Computed values

Q: What does PBEsol give for CdHg2Zn2Te5 (space group R3m)?
A: The energy of formation is -0.27 eV per atom.

Task: estimate the PET-OMAD-S (machine-learned potential) result for ordered AuHgScTe0.5S2.5 (space group P1, No. 1).
Answer: energy of formation -0.69 eV per atom